DFT results

crystal & symmetry & method & result \\
\hline
PbNb$_{3}$S$_{6}$ & #193 & r2SCAN & electric field gradient V$_{zz}$ at Pb -7.05 ×10²¹ V/m²; asymmetry parameter of the electric field gradient at Pb 0.00; electric field gradient V$_{zz}$ at S 2.22 ×10²¹ V/m²; asymmetry parameter of the electric field gradient at S 0.88; modulus of the sulfur nuclear quadrupole coupling e²Qq/h 3.73 MHz; highest S NQR frequency 2.09 MHz \\
VZnAl2 & P4/mmm & r2SCAN & electric field gradient V$_{zz}$ at V -2.25 ×10²¹ V/m²; asymmetry parameter of the electric field gradient at V 0.82; modulus of the vanadium nuclear quadrupole coupling e²Qq/h 2.83 MHz; highest V NQR frequency 0.563 MHz; electric field gradient V$_{zz}$ at Zn 3.21 ×10²¹ V/m²; asymmetry parameter of the electric field gradient at Zn 0.20 \\
La2Pd4Ga3Sb & P-4m2 & r2SCAN & electric field gradient V$_{zz}$ at La -2.73 ×10²¹ V/m²; asymmetry parameter of the electric field gradient at La 0.98; modulus of the lanthanum nuclear quadrupole coupling e²Qq/h 13.6 MHz; highest La NQR frequency 2.61 MHz; electric field gradient V$_{zz}$ at Sb -15.3 ×10²¹ V/m²; asymmetry parameter of the electric field gradient at Sb 0.00 \\
La$_{4}$Sn$_{2}$O & #11 & r2SCAN & electric field gradient V$_{zz}$ at O -0.90 ×10²¹ V/m²; asymmetry parameter of the electric field gradient at O 0.39; modulus of the oxygen nuclear quadrupole coupling e²Qq/h 0.556 MHz; highest O NQR frequency 0.162 MHz \\
Na$_{8}$TiAs$_{4}$ & #227 & r2SCAN & electric field gradient V$_{zz}$ at Ti 0.00 ×10²¹ V/m²; electric field gradient V$_{zz}$ at As -3.61 ×10²¹ V/m²; asymmetry parameter of the electric field gradient at As 0.00; modulus of the arsenic nuclear quadrupole coupling e²Qq/h 27.1 MHz; highest As NQR frequency 13.6 MHz \\
K2SnF6 & P42/mnm & r2SCAN & electric field gradient V$_{zz}$ at K 1.04 ×10²¹ V/m²; asymmetry parameter of the electric field gradient at K 0.89; modulus of the potassium nuclear quadrupole coupling e²Qq/h 1.52 MHz; highest K NQR frequency 0.853 MHz; electric field gradient V$_{zz}$ at Sn 2.57 ×10²¹ V/m²; asymmetry parameter of the electric field gradient at Sn 0.56 \\
NbRhIn & #71 & r2SCAN & electric field gradient V$_{zz}$ at In -6.35 ×10²¹ V/m²; asymmetry parameter of the electric field gradient at In 0.54; modulus of the indium nuclear quadrupole coupling e²Qq/h 118 MHz; highest In NQR frequency 19.3 MHz \\
Y3Mn4Ge4 & Immm & r2SCAN & electric field gradient V$_{zz}$ at Mn -2.94 ×10²¹ V/m²; asymmetry parameter of the electric field gradient at Mn 0.33; modulus of the manganese nuclear quadrupole coupling e²Qq/h 23.5 MHz; highest Mn NQR frequency 6.91 MHz \\
burnsite (KCu$_{7}$CdO$_{2}$(SeO$_{3}$)$_{2}$Cl$_{9}$) & - & r²SCAN+U & electric field gradient V$_{zz}$ at K -1.34 ×10²¹ V/m²; asymmetry parameter of the electric field gradient at K 0.05; modulus of the potassium nuclear quadrupole coupling e²Qq/h 1.96 MHz; highest K NQR frequency 0.980 MHz; electric field gradient V$_{zz}$ at Cd 1.60 ×10²¹ V/m²; asymmetry parameter of the electric field gradient at Cd 0.03 \\
Mg3Ag5Sn & P63/mcm & r2SCAN & electric field gradient V$_{zz}$ at Mg -0.78 ×10²¹ V/m²; asymmetry parameter of the electric field gradient at Mg 0.73; modulus of the magnesium nuclear quadrupole coupling e²Qq/h 3.75 MHz; highest Mg NQR frequency 1.04 MHz \\
calcium magnesium nitride (CaMg$_{2}$N$_{2}$) & #164 & r2SCAN & electric field gradient V$_{zz}$ at Ca -1.14 ×10²¹ V/m²; asymmetry parameter of the electric field gradient at Ca 0.00; modulus of the calcium nuclear quadrupole coupling e²Qq/h 1.13 MHz; highest Ca NQR frequency 0.241 MHz; electric field gradient V$_{zz}$ at Mg 1.55 ×10²¹ V/m²; asymmetry parameter of the electric field gradient at Mg 0.00 \\
LiCuPdF6 & Pc & r²SCAN+U & electric field gradient V$_{zz}$ at Li 0.122 ×10²¹ V/m²; asymmetry parameter of the electric field gradient at Li 0.60; modulus of the lithium nuclear quadrupole coupling e²Qq/h 0.118 MHz; highest Li NQR frequency 0.062 MHz; electric field gradient V$_{zz}$ at Cu -24.4 ×10²¹ V/m²; asymmetry parameter of the electric field gradient at Cu 0.20 \\
PdCrO$_{2}$ delafossite & - & r²SCAN+U & electric field gradient V$_{zz}$ at Cr 1.62 ×10²¹ V/m²; asymmetry parameter of the electric field gradient at Cr 0.19; modulus of the chromium nuclear quadrupole coupling e²Qq/h 5.89 MHz; highest Cr NQR frequency 2.96 MHz; electric field gradient V$_{zz}$ at O 5.02 ×10²¹ V/m²; asymmetry parameter of the electric field gradient at O 0.03 \\
Ti2Ru3Ga & P4/mmm & r2SCAN & electric field gradient V$_{zz}$ at Ti 0.75 ×10²¹ V/m²; asymmetry parameter of the electric field gradient at Ti 0.00; modulus of the titanium nuclear quadrupole coupling e²Qq/h 4.49 MHz; highest Ti NQR frequency 0.963 MHz; electric field gradient V$_{zz}$ at Ga -2.90 ×10²¹ V/m²; asymmetry parameter of the electric field gradient at Ga 0.00 \\
RbNbI6 & C2/c & r²SCAN+rVV10 & electric field gradient V$_{zz}$ at Rb 0.23 ×10²¹ V/m²; asymmetry parameter of the electric field gradient at Rb 0.83; modulus of the rubidium nuclear quadrupole coupling e²Qq/h 0.728 MHz; highest Rb NQR frequency 0.403 MHz; electric field gradient V$_{zz}$ at Nb -1.00 ×10²¹ V/m²; asymmetry parameter of the electric field gradient at Nb 0.97 \\
CaRhIrSi2 & I-4m2 & r2SCAN & electric field gradient V$_{zz}$ at Si 0.95 ×10²¹ V/m²; asymmetry parameter of the electric field gradient at Si 0.88 \\